Computed values

SnGe3C2 (P3m1), (11-20)-oriented surface, film 7.2 angstroms in thickness | GAM | DOS near E_F (about ±0.2 eV): 0.316 states/eV per atom
Fe2Ir5Ni2 (C2/m) | DFT (PBEsol) (remark: not the ground state) | magnetic moment per atom: 0.63 μB/atom
Zr2AgS4 (Fd-3m), chlorine-on-sulfur substitution, 1 out of 32 | r2SCAN+D3(BJ)-ATM | substitution energy: 0.27 eV
PbOsO3 (I41/amd) | BEEF-vdW | DOS near E_F (about ±0.4 eV): 0.575 states/eV per atom
Sr2Au3Ga4Sb (C222), lithium-on-gallium substitution (site 2 of 3), 1 out of 12 | DFT (PBEsol) (remark: doubtful: the k-mesh, or the interpolation on it, may be too coarse) | unit-cell parameter a: 6.306 Å | cell parameter along the b axis: 6.335 Å
L12 MnPt3 (Pm-3m), tin-on-platinum substitution, 1 out of 24 | DFT (PBEsol) | DOS near E_F (about ±0.4 eV): 0.674 states/eV per atom | spin polarization near the Fermi level: 38.95 % | net magnetic moment of the simulation cell (spin only): 33.91 Bohr magnetons | highest spin moment of any atom: 3.802 Bohr magnetons
MgHgTe2 (Pmn21) | WC | volume: 33.7 Å3/atom
Cs2AgAuBr2Cl4 (Fmmm) | DFT (r2SCAN) | D_calc: 4.630 g/cm3 | average distance from each atom to its closest neighbor: 2.667 Å | unit-cell parameter a: 10.43 Å | cell parameter along the b axis: 10.67 Å | c: 11.24 Å | average distance from Cl to the nearest atom: 2.363 Å
2H-tantalum disulfide, cadmium-on-tantalum substitution, 1 out of 8 | rVV10 | substitution energy: 3.85 eV
RhPt4 (R-3m) | DFT (PBEsol) | ΔH_f: 0.00 eV per atom
InAsS (P21/m) | hybrid DFT (HSE06) | computed energy gap between occupied and unoccupied states: 0.000 eV
RuFeRhGa (F-43m) | DFT (r2SCAN) | Debye temperature derived from elastic moduli: 462.2 K
CoCuIn2 (P4/mmm), neutral Co vacancy, 32-atom cell | DFT (PBEsol) (remark: doubtful) | net magnetic moment of the simulation cell (spin only): 0.826 Bohr magnetons
HfZrSe2Te2 (P3m1), neutral Zr vacancy (site 1 of 2), 48-atom cell, from the pure elements | r2SCAN-L (remark: doubtful: it includes the strain energy of another functional's geometry) | formation energy E_f: 5.03 eV
Hf2ZrTiS8 (Pm), 2D sheet, 1-layer-thick film | rev-vdW-DF2 | EA: 5.75 eV
spinel zinc gallate, gold-on-gallium substitution, x_Au = 12.5% | DFT (r2SCAN) | computed energy gap between occupied and unoccupied states: 0.360 eV
TaNb2W5 (Cmcm) | SOGGA | DOS near E_F (about ±0.4 eV): 0.536 states/eV per atom
double perovskite Ba2ZnReO6, neutral vacant rhenium site, 40 atoms per supercell | DFT (r2SCAN) (remark: doubtful: the moment doesn't fit the electron count, so bands are partly filled on this k-mesh) | net magnetic moment of the simulation cell (spin only): 2.333 Bohr magnetons | highest spin moment of any atom: 0.211 Bohr magnetons
RhPoAt (C2/m), 2D sheet, 2L | TASK | EA: 3.64 eV
Ni8In (I4/mmm), (100)-oriented surface, film 7.6 angstroms in thickness | PBEsol+DMFT | largest long-lived d-shell local moment in the paramagnetic state: 0.660 Bohr magnetons | maximum instantaneous local moment of a d shell: 1.036 Bohr magnetons | mass enhancement m*/m: 2.818
FrScSe2 (P63/mmc), radium-on-francium substitution, 1 out of 8 | HISS (remark: doubtful) | net magnetic moment of the simulation cell (spin only): 0.500 Bohr magnetons | highest spin moment of any atom: 0.029 Bohr magnetons
VPd12 (Im-3), gold-on-palladium substitution, 1 out of 24 | DFT (PBEsol) | substitution energy: -0.10 eV
WNi3 (P63/mmc), (10-10)-oriented surface, film 8.7 angstroms in thickness | hybrid DFT (HSE06) | DOS near E_F (about ±0.2 eV): 0.311 states/eV per atom
Sc3RhCo2 (P4/mmm) | DFT (PBEsol) | magnetic moment per atom: 0.06 μB/atom
2H-copper aluminum oxide, manganese-on-copper substitution, 1 out of 8 | DFT (r2SCAN) | substitution energy: -0.33 eV
Be2Zn2TeS3 (Cm) | DFT (PBEsol) | hole effective mass (harmonic mean over directions): 0.362 m0 | Hill-averaged shear modulus G_H: 40.92 GPa | VRH-averaged elastic modulus E: 104.1 GPa | highest Γ-point phonon frequency of the simulation cell: 580.9 1/cm | formation energy referenced to the R3m phases of BeZnTe2 and BeZnS2: 15.45 meV atom⁻¹ | Hill-averaged Poisson ratio: 0.273
Ca3MnGa3Ge2 (P-62m), (10-10)-oriented surface, film 6.0 angstroms in thickness | hybrid DFT (HSE06) | DOS near E_F (about ±0.2 eV): 0.500 states/eV per atom | spin polarization near the Fermi level: 16.38 % | highest spin moment of any atom: 4.420 Bohr magnetons
CoSeBr (P-1), phosphorus-on-selenium substitution, 1 out of 12 | r2SCAN+rVV10 | net magnetic moment of the simulation cell (spin only): 1 Bohr magnetons | highest spin moment of any atom: 0.458 Bohr magnetons
Bi4SSe5 (Cm) | HSE06+D3 | computed band gap: 1.04 eV
Ba4Mg3Ag (P4/mmm), lead-on-magnesium substitution (14-fold site), 1 out of 12 | DFT (PBEsol) (remark: doubtful) | substitution energy: -1.24 eV
Ti2Co3Ni4Al5 (P4mm), lithium-on-nickel substitution (site 3 of 4), x_Li = 25% | DFT (r2SCAN) | DOS near E_F (about ±0.4 eV): 0.546 states/eV per atom | spin polarization near the Fermi level: 14.28 % | net magnetic moment of the simulation cell (spin only): 1.857 Bohr magnetons | highest spin moment of any atom: 0.878 Bohr magnetons
ZrSn2S3Se3 (P3m1), P substituting for S (site 3 of 3), 1 in 12 | DFT (r2SCAN) | net magnetic moment of the simulation cell (spin only): 1 Bohr magnetons | highest spin moment of any atom: 0.415 Bohr magnetons